DFT results

crystal	symmetry	functional	result
Nb10O23	C2/m	r2SCAN	highest magnetic moment on any atom 0.09 Bohr magnetons; magnetization 0.02 T; absolute value of the spin polarization at E_F 4 %
CsCl-type CoSi	-	r2SCAN	highest magnetic moment on any atom 0.97 Bohr magnetons; magnetization 0.51 T; absolute value of the spin polarization at E_F 41 %; FM stabilisation energy against the most favourable competing order 61.2 meV per magnetic atom